Calculated properties

| formula | symmetry | case | theory | remark | result |
|---|---|---|---|---|---|
| amorphous 4:2:3 indium-gallium-zinc oxide | - | O atom (bonded to 2 In and 2 Zn at 1.96 to 2.12 Å), defect-free, quenched sample 4 | HSE06 on r2SCAN geometries | such values missed their lab check; a learned potential made the glass | quadrupole coupling C_Q of ¹⁷O -1.69 MHz |
| *CH2COH → *CH2CO + *H over Ir(111) | - | - | RPBE//rev-vdW-DF2 | not checked against measurements | reaction energy (each species adsorbed separately) 0.11 eV |
| gaseous Y(MeCp) | - | name: (methylcyclopentadienyl)yttrium | B2GP-PLYP-D3(BJ)//ωB97X-D3(BJ) | not checked against measurements; spin-contaminated | anion vertical detachment energy 0.26 eV |
| bare Mo(110) | - | reaction Mo(NMe2)4 → Mo(NMe2)3* + NMe2* (Mo(NMe2)4 = tetrakis(dimethylamido)molybdenum), 1.12 nm² cell, gas at 10 Pa | transition-state theory on r2SCAN+rVV10 | this method missed its lab check on sticking probabilities; a higher saddle may lie on the way; other bonds change too; the adsorbed molecule has a nearly broken bond | log10 of the net rate per site in s⁻¹, ignoring competing reactions (150 °C) 4.2; log10 of the net rate per site in s⁻¹, ignoring competing reactions (250 °C) 4.1; log10 of the net rate per site in s⁻¹, ignoring competing reactions (350 °C) 4.1; log10 of the net rate per site in s⁻¹, ignoring competing reactions (450 °C) 4.1 |
| hcp Ru asymmetric 86° GB (8 -9 1 5)/(4 -3 -1 -15) with interstitial C | - | site ranked 80 of 84 from the most stable by a learned potential, 0.97 solute atoms per nm² | r2SCAN + Landauer transport | this method missed its lab check on pure metals' clean boundaries | specific resistance added to the clean boundary's 0.041 fΩ m²; specific resistance 0.855 fΩ m²; mean electron reflection probability (incident from the (8 -9 1 5) grain) 55.5 %; mean electron reflection probability (incident from the (4 -3 -1 -15) grain) 61.2 %; Landauer conductance per area 0.6830 ×10¹⁵ S/m² |
| amorphous indium gallium oxide with an atomic In:Ga ratio of 2:1 | - | Ga atom (bonded to 5 O at 1.86 to 2.04 Å), defect-free, quenched sample 2 | DFT (r2SCAN) | such values missed their lab check; a learned potential made the glass | quadrupole coupling C_Q of ⁷¹Ga 8.1 MHz; field-gradient asymmetry η 0.37 |
| decomposition of adsorbed CH2C to adsorbed CH2 and adsorbed atomic carbon over the Mo/N-terminated (001) surface of β-Mo2N | - | - | harmonic transition-state theory on r2SCAN+rVV10//rev-vdW-DF2 | the same calculation in rev-vdW-DF2 missed its lab check on barriers | log10 of the forward rate constant in s⁻¹ (200 °C) 0.1; log10 of the forward rate constant in s⁻¹ (300 °C) 2.4; log10 of the forward rate constant in s⁻¹ (400 °C) 4.0; log10 of the backward rate constant in s⁻¹ (300 °C, per site at unit coverages) -0.4 |
| Zr-doped wurtzite AlN with Zr on 6.25% of cation sites and charge-compensating vacancies on 2.08% of cation sites | - | (0001) film at +2% biaxial strain, one quasi-random Al44Zr3N48 cell | HSE06 on r2SCAN+rVV10 geometries | this method missed its lab check | calculated band gap (counting any defect levels) 3.75 eV |
| gaseous Zr(SiMe3)4 | - | - | PBE0-D3(BJ) | - | dipole moment 0.15 D; HOMO energy -5.91 eV; calculated HOMO-LUMO gap 3.75 eV; zero-point energy 1160.3 kJ/mol; standard entropy at 298 K 904 J/(mol K); harmonic wavenumber of the strongest infrared band 847 cm-1 |
| diamond (C) | - | Mn substitutional | DFT (r2SCAN) | - | distance from the Mn atom to its nearest neighbour, C (charge 0) 1.74 Å; displacement of the Mn atom from the lattice site (charge 0) 0.02 Å |
| the reactant complex of the gas-phase ligand exchange Cu(iPr-amd) + AlH(CH3)2 → CuH + Al(iPr-amd)(CH3)2 | - | singlet; iPr-amd: N,N'-diisopropylacetamidinate | r2SCAN-D4//ωB97X-D3(BJ) | not checked against measurements | enthalpy at 298 K relative to the separated reactants -259.1 kJ/mol |
| amorphous 1:3:6 indium-gallium-zinc oxide | - | Ga atom (neighbours O at 1.79, 1.89 and 1.90 Å; H at 1.62 Å; nearest metal Zn at 3.10 Å; 1.62 Å from the defect) at an O vacancy holding two H (charge 0; as two H on metals; the missing O was bonded to 1 Ga and 3 Zn; nearest metals Ga at 1.9 Å, Zn at 2.0 Å, Zn at 2.0 Å, Zn at 2.3 Å and Ga at 3.4 Å) | LAK ΔSCF on r2SCAN geometries | not checked against measurements; a learned potential made the glass | core-level Ga 2p binding-energy shift (relative to its element's mean in the defect-free film) 0.09 eV |
| XeF2 adsorbed on α-cristobalite SiO2(101) with 2.4 OSiMe3 and 2.4 OH per nm² | - | coverage 0.61 per nm², intact | ωB97M-V//r2SCAN+rVV10 | not checked against measurements; distant slab atoms move, so it may depend on the cell's size; one of several forms of this termination; at best metastable, as a reacted form is lower in r2SCAN+rVV10 | adsorption energy (negative if bound) -0.64 eV |
| F_O defect in amorphous InGaZnO4 | - | at an O site originally bonded to Ga at 1.85 Å, Ga at 1.86 Å, Zn at 2.11 Å, Fermi level at the conduction band minimum, against ½F2 and ½O2 | HSE06 (relaxed in HSE06) | a learned potential made the glass; not checked against measurements; one site in one model | formation energy (charge +1) -1.00 eV |
| Al | Fm-3m | substitutional-interstitial Si-H pair (Si on the Al site), 108-site supercell, 1.91 Å apart, sharing no host neighbours, H beside 3 Al | DFT (r2SCAN) | - | shortest H-Al distance 1.86 Å |
| an isolated pair of neutral Ba and Tl atoms | - | lowest electronic state found, spin-unrestricted | scalar-relativistic r2SCAN | - | expectation value of S² (1.5 Å apart) 0.76; expectation value of S² (1.6 Å apart) 0.76; expectation value of S² (1.8 Å apart) 0.76; expectation value of S² (2 Å apart) 0.76; expectation value of S² (2.2 Å apart) 3.76; expectation value of S² (2.4 Å apart) 3.76 |
| amorphous In-Ga-Zn oxide (In:Ga:Zn = 1:1:4) | - | In atom (neighbours O at 2.07, 2.10, 2.10, 2.24 and 2.33 Å; nearest metal Zn at 3.06 Å; 4.61 Å from the defect) at an O vacancy (charge +1; the missing O was bonded to 2 Ga and 1 Zn; nearest metals Ga at 1.6 Å, Zn at 1.8 Å, Ga at 2.0 Å, Ga at 3.3 Å and Ga at 3.4 Å) | LAK on r2SCAN geometries | a learned potential made the glass; it may ionize in a larger cell; this form is never the stable one in HSE06 | net s spin on the atom (in its PAW sphere) 0.010 electrons; net p spin on the atom (in its PAW sphere) 0.005 electrons; net d spin on the atom (in its PAW sphere) 0.000 electrons |
| Al in place of Zr in a stack of (010) monoclinic ZrO2 between (001) TiN electrodes | - | 2.4 Å from the electrode's outer plane at interface 1, at a site bonded to 1 N + 6 O, 9.2×10¹³ per cm² | DFT (PBEsol) | one site in one model; the oxide holds a little charge at the Fermi level; only its sign was checked against measurements | shift of the electron barrier (positive if the effective work function rises) 0.11 eV |
| SiC | P63mc | 4H polytype, in tension along [10-10], other stresses relaxed | DFT (r2SCAN) | - | distance between the Si-C neighbours that the load stretches most (at 0% tensile strain) 1.885 Å; distance between the Si-C neighbours that the load stretches most (at 1% tensile strain) 1.896 Å; distance between the Si-C neighbours that the load stretches most (at 2.5% tensile strain) 1.914 Å; distance between the Si-C neighbours that the load stretches most (at 5% tensile strain) 1.947 Å; distance between the Si-C neighbours that the load stretches most (at 7.5% tensile strain) 1.985 Å; distance between the Si-C neighbours that the load stretches most (at 10% tensile strain) 2.030 Å |
| Si | Fd-3m | ordered substitutional alloy with Sn occupying 1/32 of the Si sites, neutral Si31Sn cell of symmetry I-43m, in shear on (111) along [11-2], other stresses relaxed | DFT (r2SCAN) | - | volume change (at 42% shear strain) -6.8 % |
| transition state of the gas-phase reaction Al(CH3CH(CH3)O)(CH3)2 + Si(O)(OSiH3)3 → Al(CH3CH(CH2)O)(CH3)2 + Si(OH)(OSiH3)3 | - | doublet path; second reactant: a molecular model of a non-bridging oxygen, which is an Si-O radical; surface modeled: silica | ωB97X-D3(BJ) | - | C-H distance (breaking bond) 1.24 Å; C-H Mayer bond order (breaking bond) 0.69; O-H distance (forming bond) 1.39 Å; O-H Mayer bond order (forming bond) 0.25 |
| Si3H8* + F* -> SiH3SiH2SiH2* + HF* step on the Si-terminated tetragonal WSi2(112) slab | - | - | rev-vdW-DF2 | this method missed its lab check | activation barrier from the separately adsorbed reactants 1.91 eV |
| Pca2₁ HfO2 with 6.25% In on cation sites, compensated by vacancies on 1.56% of O sites | - | (001) film at -2% biaxial strain, one quasi-random Hf30In2O63 cell, single domain, axis 1 the long one and 3 along the polarization as counted from fluorite | r2SCAN+rVV10 | not checked against measurements | piezoelectric constant d33,f of a clamped film (along its normal) -1.50 pm/V |
| SiHI* → SiI* + H* on the Si-terminated tetragonal MoSi2(112) surface | - | - | RPBE//rev-vdW-DF2 | the surface itself rearranges | activation barrier from the adsorbed reactant 0.59 eV |